{"formula": "β-Si3N4(0001) with respective NH2 and NH surface densities of 6.0 and 6.0 nm⁻²", "case": "reaction N-H* + N-Ta(NH2)4* → (N)2Ta(NH2)3* + NH3 (condensation; following N-H* + TaCl5 → N-TaCl4* + HCl and then N-TaCl4* + NH3 → N-TaCl3(NH2)* + HCl and then N-TaCl3(NH2)* + NH3 → N-TaCl2(NH2)2* + HCl and then N-TaCl2(NH2)2* + NH3 → N-TaCl(NH2)3* + HCl and then N-TaCl(NH2)3* + NH3 → N-Ta(NH2)4* + HCl; the grafted Ta is bonded to one NH of the surface), slab area 1.50 nm² per cell", "xc": "HSE06-D3(BJ)//r2SCAN+rVV10 with a ωB97M-V cluster correction", "remark": "not checked against measurements; may be largely strain", "energy barrier [eV]": 1.22, "reverse activation energy relative to the adsorbed products [eV]": 0.70}
{"formula": "Ge(111), with one H on each top Ge atom", "case": "etch step (*Ge)SiBr3 + Br(g) → *Ge• + SiBr4(g) (Br• breaking the last Si-Ge back bond, from the Si side), 1.25 nm² cell", "xc": "HSE06-D3(BJ)//r2SCAN+rVV10", "remark": "this method missed its lab check on barriers; a barrierless path may exist; its electronic state is in doubt; semilocal DFT tends to lower or remove radicals' barriers; the gas has taken charge in one state, which semilocal DFT tends to put too low", "activation barrier relative to the adsorbed state [eV]": 0.30}
{"formula": "amorphous InGaZnO4 surface with 6.9 OH groups per square nanometer", "case": "reaction O-H* + Sn(OMe)4 → O-Sn(OMe)3* + MeOH (first ligand exchange), slab area 1.16 nm² per cell", "xc": "r2SCAN+rVV10", "remark": "this method missed its lab check on barriers; one patch of a glass that a learned potential made", "energy barrier relative to the adsorbed reactants [eV]": 0.50, "E(TS) − E(separated reactants) [eV]": -2.64, "reverse activation energy relative to the adsorbed products [eV]": 0.28, "effective barrier with desorption included (largest climb from any state to a later one along the reaction path) [eV]": 1.20}
{"formula": "α-cristobalite SiO2(101) at a hydroxyl coverage of 4.9 nm⁻² (one OH per silanol Si)", "case": "reaction O-Sn(tBu)(NMe2)2* + H2O → O-Sn(tBu)(NMe2)(OH)* + HNMe2 (co-reactant's ligand exchange; following O-H* + Sn(tBu)(NMe2)3 → O-Sn(tBu)(NMe2)2* + HNMe2; the grafted Sn is bonded to one O of the surface), slab area 1.63 nm² per cell", "xc": "HSE06-D3(BJ)//r2SCAN+rVV10 with a CCSD(T) cluster correction", "remark": "r2SCAN+rVV10 missed its lab check on barriers", "energy barrier relative to the adsorbed reactants [eV]": 0.40, "E(TS) − E(separated reactants) [eV]": -0.27, "reverse activation energy relative to the adsorbed products [eV]": 0.31, "effective barrier with desorption included (largest climb from any state to a later one along the reaction path) [eV]": 0.67}
{"formula": "hydroxylated α-Al2O3(0001) surface bearing 15.3 bridging OH per nm²", "case": "reaction OH* + H2O2 → OOH* + H2O (surface group's replacement), slab area 1.37 nm² per cell", "xc": "HSE06-D3(BJ)//r2SCAN+rVV10", "remark": "not checked against measurements; a lower path may exist; the product isn't quite the equation's", "energy barrier relative to the adsorbed reactants [eV]": 2.92, "E(TS) − E(separated reactants) [eV]": 2.16, "reverse activation energy relative to the adsorbed products [eV]": 0.82}
{"formula": "Si0.5Ge0.5(100)-(2×1), with one F on each dimer atom", "case": "etch step F(g) → F (on its neighbour Si), with none of the surface's bonds parted, though Ge-Si is stretched to 3.0 Å (the first reaction of F• near the Si-Si back bond of (*GeF)(*Si)2SiF), near the site: one Si atom starts bonded to Si at 2.35, Ge at 2.39, Ge at 2.40, Ge at 2.40 Å, 1.22 nm² cell", "xc": "r2SCAN+rVV10", "remark": "this method missed its lab check on barriers; another bond may react more easily; no saddle was found; one random arrangement of the alloy; semilocal DFT tends to lower or remove radicals' barriers", "activation barrier from the start of the path [eV]": 0.00}
{"formula": "bare RuO2(110)", "case": "etch step *OH + *OH → *O + H2O(g) (H2O forming from OH and a neighbouring OH; once the site has reacted with 2 HCl), 1.18 nm² cell", "xc": "RPBE//r2SCAN+rVV10", "remark": "not checked against measurements; its electronic state is in doubt; r2SCAN+rVV10's magnetism here may be an artefact; the initial surface may have a lower form", "reaction barrier [eV]": 1.87, "reverse activation energy from the adsorbed products [eV]": 1.06}
{"formula": "hydroxylated monoclinic HfO2(-111), with 2.3 terminal OH, 2.3 bridging OH and 2.3 H2O per nm²", "case": "reaction O-H* + SiH(NMe2)3 → O-SiH(NMe2)2* + HNMe2 (first ligand exchange), 1.31 nm² cell", "xc": "r2SCAN+rVV10", "remark": "this method missed its lab check on barriers", "activation barrier relative to the adsorbed state [eV]": 0.57, "apparent barrier referenced to separated reactants [eV]": -0.34, "reverse activation energy from the adsorbed products [eV]": 1.25, "overall reaction barrier, maximum energy rise from any state to a subsequent state, including product desorption [eV]": 0.58}
{"formula": "β-Ga2O3(010) slab with a fluorinated surface holding 11.6 F per nm²", "case": "ligand transfer F* + SiH2Cl2 → Cl* + SiH2FCl, which hands Cl to a top Ga atom (originally bonded to 3 F and 2 O), 1.37 nm^2 surface supercell", "xc": "ωB97M-V//r2SCAN+rVV10", "remark": "r2SCAN+rVV10 missed its lab check on barriers; a lower path may exist; the surface is metastable, as it has a lower form", "activation barrier relative to the adsorbed state [eV]": 0.06, "energy of the TS referenced to the separated reactants [eV]": -0.76, "reverse activation energy from the adsorbed products [eV]": 0.20}
{"formula": "H/Si(100)-(2×1) with one H at each end of every dimer", "case": "reaction Si-H* + Sn(iPr)(NMe2)3 → Si-Sn(iPr)(NMe2)2* + HNMe2 (ligand exchange on a hydrogen-ended surface), slab area 1.18 nm² per cell", "xc": "rev-vdW-DF2//r2SCAN+rVV10", "remark": "not checked against measurements", "energy barrier relative to the adsorbed reactants [eV]": 0.30, "E(TS) − E(separated reactants) [eV]": -0.39, "reverse activation energy relative to the adsorbed products [eV]": 0.25}
{"formula": "uncovered TiN(100) surface", "case": "reaction SiCl3* → SiCl2* + Cl* (further dissociation; following Si2Cl6 → SiCl3* + SiCl3*; the grafted Si is bonded to no atom of the surface; SiCl3 = trichlorosilyl), periodic surface cell, 1.16 nm²", "xc": "r2SCAN+rVV10", "remark": "not checked against measurements; its electronic state is in doubt", "energy barrier [eV]": 0.78, "backward reaction barrier [eV]": 0.80}
{"formula": "hydrogenated amorphous SiC with 42 atomic percent hydrogen (simulated as Si40C44H60)", "case": "reaction Si-Si + H2S → Si-SH + H-Si of one molecule with one Si-Si bond, reaction at the bond whose TS lies lowest of those examined", "xc": "r2SCAN on r2SCAN+rVV10 geometries", "remark": "barely checked against measurements; the glass is a bond-switching model; probably about 0.2 eV too low, to judge by coupled cluster on molecules", "barrier height from the molecule's lowest-energy configuration adjacent to the bond [eV]": 1.20}
{"formula": "bare (110) facet of InP", "case": "etch step PF3(g) → F (on 1 In) + PF2 (on 1 P) (PF3 breaking its P-F bond), 1.47 nm^2 surface supercell", "xc": "HSE06-D3(BJ)//r2SCAN+rVV10", "remark": "not checked against measurements; the saddle may be that of another motion", "activation barrier relative to the adsorbed state [eV]": 0.56, "energy of the TS referenced to the separated reactants [eV]": 0.05, "backward reaction barrier [eV]": 0.22, "max_(i<j) (Ej − Ei) along the reaction path [eV]": 0.56}
{"formula": "clean tantalum (110) surface", "case": "reaction Cl* + SiH3* → SiH3Cl (ligand's removal by a reducing agent's fragment; following SiH3Cl → SiH3* + Cl*; the grafted Si is bonded to four Ta of the surface), periodic surface cell, 1.23 nm²", "xc": "r2SCAN+rVV10", "remark": "not checked against measurements; no saddle was found", "energy barrier [eV]": 4.18}
{"formula": "non-crystalline Ta3N5", "case": "reaction Ta-N + NH3 → Ta-NH2 + H-N of one molecule with one Ta-N bond, for cleavage of one 1.97 Å bond selected for a low transition-state energy, where the attacked Ta has 5 N neighbors and the departing N has 3 Ta neighbors, with angles of 100° and 135° to the bond at that N", "xc": "PBE0-D3(BJ) on r2SCAN+rVV10 geometries", "remark": "barely checked against measurements; a learned potential made the glass; other bonds change too; probably about 0.2 eV too low, to judge by coupled cluster on molecules; the search is unsure in glasses with a metal; includes the molecule's move from another atom, where it may react more easily; the attacked bond doesn't fully break", "barrier height from the molecule's lowest-energy configuration adjacent to the bond [eV]": 0.57}
{"formula": "anatase TiO2(001) with a terminal hydroxyl coverage of 4.7 OH/nm²", "case": "reaction O-TiBr3* + H2O → O-TiBr2(OH)* + HBr (co-reactant's ligand exchange; following O-H* + TiBr4 → O-TiBr3* + HBr; the grafted Ti is bonded to one O and one OH of the surface), periodic surface cell, 1.28 nm²", "xc": "rev-vdW-DF2//r2SCAN+rVV10", "remark": "r2SCAN+rVV10 missed its lab check on barriers; the barrier may be largely the molecule's release from another site; the saddle covers only part of the step; the saddle may be that of another motion", "activation barrier relative to the adsorbed state [eV]": 0.46, "apparent barrier referenced to separated reactants [eV]": -0.17, "reverse barrier from an intermediate [eV]": 0.21, "overall reaction barrier, maximum energy rise from any state to a subsequent state, including product desorption [eV]": 0.75}
{"formula": "clean (110) surface of GaAs", "case": "reaction AsH3(g) → AsH2* + H* (dissociative adsorption; AsH2 goes to the Al atom and H to the As atom) at two bonded surface atoms (bare Al and bare As), periodic surface cell, 1.35 nm²", "xc": "HSE06-D3(BJ)//r2SCAN+rVV10", "remark": "r2SCAN+rVV10 missed its lab check on barriers; a higher saddle may lie on the way", "activation barrier relative to the adsorbed state [eV]": 1.18, "apparent barrier referenced to separated reactants [eV]": 0.17, "backward reaction barrier [eV]": 0.68}
{"formula": "bare wurtzite ZnO(10-10)", "case": "reaction AlMe3 → AlMe2* + Me* (dissociative adsorption), 1.34 nm² cell", "xc": "ωB97M-V//r2SCAN+rVV10", "remark": "r2SCAN+rVV10 missed its lab check on barriers", "activation barrier relative to the adsorbed state [eV]": 1.42, "apparent barrier referenced to separated reactants [eV]": -1.07, "backward reaction barrier [eV]": 0.10, "ΔE‡_overall, largest rise from any state to a subsequent one [eV]": 1.42}
{"formula": "hydrogenated amorphous silicon, with 10% H (modelled as H12Si108)", "case": "reaction Si-H + H2S → Si-SH + H2 of one molecule with one Si-H bond, at one 1.49 Å bond picked as typical, with the attacked Si bonded to 1 H and 3 Si, and the leaving H to 1 Si", "xc": "r2SCAN on r2SCAN+rVV10 geometries", "remark": "barely checked against measurements; a learned potential made the glass; other bonds change too; probably about 0.2 eV too low, to judge by coupled cluster on molecules; includes the molecule's move from another atom, where it may react more easily", "barrier height from the molecule's lowest-energy configuration adjacent to the bond [eV]": 0.55}
{"formula": "clean GaAs(001)-β2(2×4)", "case": "reaction Zn(C2H5)2(g) → ZnC2H5* + C2H5* (dissociative adsorption) at the two atoms of one dimer (bare As and bare As), topmost dimer, cell area 2.55 nm²", "xc": "RPBE//r2SCAN+rVV10", "remark": "r2SCAN+rVV10 missed its lab check on barriers", "activation barrier relative to the adsorbed state [eV]": 1.31, "apparent barrier referenced to separated reactants [eV]": 1.79, "backward reaction barrier [eV]": 1.73, "ΔE‡_overall, largest rise from any state to a subsequent one [eV]": 1.79}
{"formula": "pristine hexagonal La2O3(0001)", "case": "ligand transfer O* + SOCl2 → O-SOCl* + Cl*, which hands Cl to a top La atom (originally bonded to 6 O), 1.20 nm^2 surface supercell", "xc": "HSE06-D3(BJ)//r2SCAN+rVV10", "remark": "not checked against measurements; a lower path may exist", "activation barrier relative to the adsorbed state [eV]": 0.03, "energy of the TS referenced to the separated reactants [eV]": -1.15, "backward reaction barrier [eV]": 1.67, "max_(i<j) (Ej − Ei) along the reaction path [eV]": 0.03}
{"formula": "LaF3 surface with (0001) orientation", "case": "ligand transfer F* + BCl3 → Cl* + BFCl2, which hands Cl to a top La atom (originally bonded to 9 F; already with 2 Cl in place of as many F), 1.33 nm^2 surface supercell", "xc": "r2SCAN+rVV10", "remark": "this method missed its lab check on barriers; other bonds change too; the saddle may be that of another motion", "activation barrier relative to the adsorbed state [eV]": 0.28, "energy of the TS referenced to the separated reactants [eV]": -0.95, "reverse activation energy from the adsorbed products [eV]": 0.21}
{"formula": "amorphous Si2N2O surface bearing 1.7 NH2 groups, 3.4 OH groups and 3.4 NH groups per square nanometer", "case": "etch step (*NH)2(*O)Si(OH) + HF(g) + NH3(g) → (*NH)2(*O)SiF + H2O(g) + NH3(g) (HF replacing OH, with NH3 as the proton's relay), attack on the 1.62 Å bond of the Si with pre-reaction bonds to O (1.62, 1.66 Å) and N (1.70, 1.73 Å), in a cell of 1.18 nm²", "xc": "HSE06-D3(BJ)//r2SCAN+rVV10", "remark": "r2SCAN+rVV10 missed its lab check on barriers; a higher saddle may lie on the way; a proton is already shared or passed in the adsorbed state; its edge-sharing tetrahedra may be unusually reactive; one patch of a glass that a learned potential made; one site of one small amorphous model; the saddle covers only a later part of the step; the surface is metastable, as it has a lower form", "activation barrier relative to the adsorbed reactants [eV]": 1.51, "effective barrier (largest energy rise from an earlier to a later state along the pathway, including desorption) [eV]": 1.51}
{"formula": "bare GeO2 rutile (110)", "case": "etch step *Ge + *OH + HCl(g) → *Ge-Cl + H2O(g) (HCl turning OH into H2O; once the site has reacted with 1 HCl), supercell cross-section 1.07 nm²", "xc": "r2SCAN+rVV10", "remark": "not checked against measurements; sensitive to the slab's thickness", "activation barrier relative to the adsorbed reactants [eV]": 0.09, "ΔE‡ measured from the separated reactants [eV]": -0.50, "reverse activation energy relative to the adsorbed products [eV]": 0.16}